First-principles data

Crystal & Space group & Case & Functional & Remark & Result & experiment \\
\hline
GeO2 & P2/m & - & HSE06 hybrid DFT & - & computed minimum direct band gap 4.14 eV; mass density 5.95 g/cm³; energy above the lowest-energy combination of other phases 48 meV atom⁻¹ & GeO2 (amorphous): density 3.63 g/cm³ (290 K); GeO2 (rutile, P42/mnm): band gap 4.68 eV \\
orthorhombic Rb$_{3}$MoO$_{4}$ & Pnma, no. 62 & - & r²SCAN+U & - & mass density 4.14 g/cm³; energy above the lowest-energy combination of other phases -10 meV atom⁻¹ & - \\
K4Hf2(O2)F10 & C2/m & - & r²SCAN0 & - & ΔE$_{f}$ -3.5 eV per atom & - \\
InLiSb$_{4}$ & Pnma & temperature: 300 & r2SCAN meta-GGA & - & lattice thermal conductivity κ$_{L}$ in the c direction at 300 K from the phonon BTE with the r2SCAN functional 0.38 W/m-K & - \\
GeSe2 & Ibam & - & HSE06+D3 & - & net magnetization 0.0 μB/atom & - \\
InS$_{9}$ & P$\bar{3}$ & - & HSEsol & - & computed VBM–CBM gap 2.9 eV & - \\
tetragonal HgIn$_{2}$SiAs$_{4}$ & I$\bar{4}$2m, no. 121 & temperature: 300, grain: 50 & Boltzmann equation in PET-MAD, on a structure that the potential relaxed and DFT didn't & - & average κ$_{L}$ at 300 K (MLIP, BTE) 5.82 W/m-K; MLIP-BTE lattice thermal conductivity κ$_{L}$ in the best-conducting direction at 300 K 6.08 W/m-K; phonon thermal conductivity κ$_{ph}$ in the direction where it is lowest, from the Boltzmann equation with an ML potential at 300 K 5.30 W/m-K; κ$_{L}$ anisotropy (max/min) at 300 K from the phonon BTE with an ML potential 1.15; directionally averaged lattice thermal conductivity κ$_{L}$ of the isotopically pure crystal at 300 K from the phonon BTE with an ML potential 5.84 W/m-K; mean relative phonon linewidth at 300 K (BTE, machine-learning potential) 1.26 % & - \\
Zn$_{2}$Pt$_{3}$Ba & Cmcm & - & the Boltzmann equation for a metal (on r²SCAN's electron-phonon coupling, with PBEsol's spin-orbit correction) & - & electron MFP at 300 K (r²SCAN, incl. SOC correction if any) 2.7 nm; r2SCAN electron-phonon resistivity at 300 K, SOC-corrected where applicable 113.38 μΩ cm; r2SCAN resistivity of a square wire of width 8 nm at 300 K, including any spin-orbit correction 135.0 μΩ cm; Drude relaxation time at 300 K (r2SCAN, with any spin-orbit correction) 6.9 fs; resistivity anisotropy ρ$_{max}$/ρ$_{min}$ 1.04; phonon-limited resistivity along the most conductive direction at 300 K 111.05 μΩ cm & - \\
Na2InGaGe4 & Cc & temperature: 600, bands: hse06, carriers: holes, doping: 19 & r²SCAN's bands fitted to HSE06's (with spin-orbit coupling) & - & E$_{CBM}$ − E$_{VBM}$ of the bands used (HSE06+SOC) 0.75 eV & - \\
VCu$_{3}$TeS$_{3}$ & R3m & element: Cu & harmonic phonons in HSE06 (as a correction to r²SCAN's) & - & lowest zone-center optical phonon frequency (HSE06, imaginary shown as negative) 77 1/cm; HSE06 hybrid-functional frequency of the top Gamma-point mode excluding the LO shift 457 1/cm; minimum phonon frequency over cell-doubling q-points from HSE06 (negative values denote imaginary frequencies) 41 1/cm; HSE06 most negative phonon frequency (0 if no imaginary modes) 0 1/cm; upper limit of the phonon spectrum calculated with HSE06 470 1/cm; HSE06 mean phonon frequency ⟨ω⟩ 210 1/cm & - \\
ZnSi$_{2}$PN$_{5}$ & Cmc2$_{1}$ & - & HSE06 hybrid DFT & - & computed minimum direct band gap 4.12 eV & - \\
Sn$_{3}$RhCo$_{3}$Ge$_{3}$Te$_{6}$ & R$\bar{3}$ & - & r2SCAN meta-GGA & - & mass density 7.34 g/cm³; energy above the lowest-energy combination of other phases 31 meV atom⁻¹; cohesion energy 3.64 eV per atom & - \\
Ti$_{4}$SiAs$_{3}$ & P$\bar{6}$m2 & (10$\bar{1}$0) face & r2SCAN meta-GGA & - & surface energy 1.2 J/m2 & - \\
Zn2Ga4O7F & R3m & - & r²SCAN, for the best-conducting or the mean polarisation & - & photon energy at which the interband ε$_{2}$ reaches 1 for the best-conducting or the mean polarization 0.59 eV; energy of the first plasmon for the polarisation of highest conductivity or averaged over polarisations 1.85 eV & - \\
(NO)F·3HF & Cc & (20-1) surface & r²SCAN+rVV10 & may be polar & surface energy 0.3 J/m2 & - \\
CsSiBS$_{4}$ & I$\bar{4}$ & - & r2SCAN meta-GGA & - & atomic volume 26 Å^3/atom & - \\